Q: What does r²SCAN give for an O atom (bonded to 2 In and 1 Ga; to 3 In and 1 Zn without the defect; 2.13 Å from the defect) at an O vacancy (charge +2; the missing O was bonded to 3 In and 1 Ga; nearest metals In at 1.7 Å, Ga at 2.5 Å, In at 2.5 Å, In at 2.6 Å and Zn at 3.0 Å) in low-density a-InGaZnO$_4$ model with ρ = 5.53 g·cm⁻³ (remark: not checked against measurements; a learned potential made the glass; includes a lasting rearrangement of the glass; without the cell's charged background, about 0.2 eV higher per unit of positive charge; with the core hole its sign may differ)?
A: The initial-state O 1s binding-energy shift (relative to its element's mean in the defect-free film) is -0.01 eV and the initial-state O 1s binding-energy shift (relative to the same atom without the defect) is 0.33 eV.

Task: estimate the r2SCAN+rVV10 result for Mo(CO)6(ads) on dehydrated amorphous SiO2, 1.4 free OH per 100 Å², strained Si exposed (undissociated, 0.69 molecules/nm²) (remark: one small patch, and a learned potential made the glass; the surface is metastable, as it has a lower form).
Answer: net Bader charge on the adsorbate -0.01 e and vacuum level shift on adsorption 0.06 eV